Calculated properties

crystal  space group  case  theory  remark  result
Zr$_{2}$Ru$_{3}$In  P4/mmm  -  optB88-vdW  -  D(E) averaged from about 0.4 eV below to about 0.4 eV above E$_{F}$ 0.419 states/eV per atom
MoCr$_{4}$  I4/m  neutral Cr vacancy, 25-atom supercell  LDA  doubtful: the average over energy may be far from the value at the Fermi level itself, and can even change the other way  D(E) averaged from about 0.4 eV below to about 0.4 eV above E$_{F}$ 0.830 states/eV per atom
Fe$_{2}$Zr$_{3}$Si$_{4}$  C2/m  Ti substituting for Zr (13-fold site), site fraction 1/9  HSE  -  D(E) averaged from about 0.4 eV below to about 0.4 eV above E$_{F}$ 0.347 states/eV per atom
CaAu$_{4}$Ag$_{2}$  I4/mmm  neutral Ag interstitial, 28-atom supercell  LDA  -  D(E) averaged from about 0.4 eV below to about 0.4 eV above E$_{F}$ 0.302 states/eV per atom
SrCa$_{2}$Zn$_{2}$Si$_{2}$  R$\bar{3}$m  neutral antisite Sr on the Ca sublattice, 28-atom supercell  r²SCAN  -  D(E) averaged from about 0.4 eV below to about 0.4 eV above E$_{F}$ 0.394 states/eV per atom
Nb2MoN3  P-6m2  -  HISS  -  D(E) averaged from about 0.4 eV below to about 0.4 eV above E$_{F}$ 0.315 states/eV per atom
Y$_{3}$AgGa$_{12}$  P4/mmm  neutral Ga vacancy (site 1 of 5), 32-atom supercell  r²SCAN  -  D(E) averaged from about 0.4 eV below to about 0.4 eV above E$_{F}$ 0.338 states/eV per atom
AgAl7  Fm-3m  Zn substituting for Al (next to 2 Ag and 10 Al), 1 in 28  LDA  -  D(E) averaged from about 0.4 eV below to about 0.4 eV above E$_{F}$ 0.382 states/eV per atom
W$_{5}$MoIr$_{5}$Cu  Pm  -  vdW-DF-C09  -  D(E) averaged from about 0.4 eV below to about 0.4 eV above E$_{F}$ 0.599 states/eV per atom
Nb$_{3}$S$_{4}$  P6$_{3}$/m  Sb substituting for Nb, site fraction 1/12  r²SCAN  -  D(E) averaged from about 0.4 eV below to about 0.4 eV above E$_{F}$ 0.276 states/eV per atom
Cu4MnSe4  I-42m  -  r²SCAN  -  D(E) averaged from about 0.4 eV below to about 0.4 eV above E$_{F}$ 0.480 states/eV per atom; near-E$_{F}$ spin polarization 40.83 %; largest local magnetic moment (spin contribution) 3.861 Bohr magnetons
Fe$_{3}$Al$_{4}$  I4/mmm  -  GGA-PBEsol  -  D(E) averaged from about 0.4 eV below to about 0.4 eV above E$_{F}$ 0.504 states/eV per atom; near-E$_{F}$ spin polarization 13.74 %; largest local magnetic moment (spin contribution) 1.819 Bohr magnetons
PtPd$_{3}$Al$_{3}$Si  R3  -  TPSS  -  D(E) averaged from about 0.4 eV below to about 0.4 eV above E$_{F}$ 0.258 states/eV per atom
Sr$_{2}$Bi$_{3}$  C2/m  Ge substituting for Bi (9-fold site), site fraction 1/15  GGA-PBEsol  -  D(E) averaged from about 0.4 eV below to about 0.4 eV above E$_{F}$ 0.405 states/eV per atom
TiRh$_{4}$Al$_{5}$  P4/mmm  neutral Al vacancy (site 2 of 3), 40-atom supercell  r²SCAN  -  D(E) averaged from about 0.4 eV below to about 0.4 eV above E$_{F}$ 0.342 states/eV per atom
RhPdNi$_{2}$Ge$_{2}$  P4mm  neutral Rh vacancy, 24-atom supercell  r²SCAN  -  D(E) averaged from about 0.4 eV below to about 0.4 eV above E$_{F}$ 0.349 states/eV per atom